[PBEsol] CoNi2RuSi8 (R-3m), uniaxial strain ∥ [1-100]: -2%: density of states within about 0.4 eV of the Fermi level = 0.269 states/eV per atom, energy relative to the unstrained cell = 2.912 meV/atom, uniaxial stress, positive in tension = -3.471 GPa
[HSE06] Al6NiPtRh4 (C2/m): density of states within about 0.4 eV of the Fermi level = 0.217 states/eV per atom, shear modulus (Hill average) = 96.61 GPa, Young's modulus (Hill average) = 250.4 GPa, Poisson's ratio (Hill average) = 0.296, longitudinal speed of sound in a polycrystal = 6.192 km/s, transverse speed of sound in a polycrystal = 3.332 km/s
[PBEsol] Bi2Ti (Pnma): density of states within about 0.4 eV of the Fermi level = 0.641 states/eV per atom
[r2SCAN] TaWO5 (C2/c), on the lattice of VWO5: density of states within about 0.4 eV of the Fermi level = 0.384 states/eV per atom
[PBEsol] Co3Ge4Ni4Pd (P3m1): density of states within about 0.4 eV of the Fermi level = 0.763 states/eV per atom
[TM] Hg2Se6SnZn3 (C2): density of states within about 0.4 eV of the Fermi level = 0.152 states/eV per atom
[HISS] In4LiMgSr6 (C2/m), uniaxial strain ∥ [100]: -1.5%: density of states within about 0.4 eV of the Fermi level = 0.592 states/eV per atom
[TPSS] InB6N4As3 (Imm2), -2.4% biaxial strain in the (010) plane: density of states within about 0.4 eV of the Fermi level = 0.066 states/eV per atom
[PBEsol] pyrite-type IrSe2: density of states within about 0.4 eV of the Fermi level = 0.706 states/eV per atom, shear modulus (Hill average) = 67.02 GPa, Young's modulus (Hill average) = 175.5 GPa, elastic constant C11 = 264.0 GPa, elastic constant C12 = 98.01 GPa, elastic constant C44 = 58.07 GPa
[PBEsol] TaNbMn (Imma), spins alternating (110) planes: density of states within about 0.4 eV of the Fermi level = 1.080 states/eV per atom, largest spin moment on one atom = 0.003 μB, energy relative to the ferromagnetic start = 9.22 meV per Mn atom
[TASK] As3GaIn2 (C2/m): density of states within about 0.4 eV of the Fermi level = 0.260 states/eV per atom
[r2SCAN] Ti2VTe4 (P-1), +0.8% biaxial strain in the (001) plane: density of states within about 0.4 eV of the Fermi level = 0.423 states/eV per atom, spin polarisation near the Fermi level = 73.50 %, largest spin moment on one atom = 2.528 μB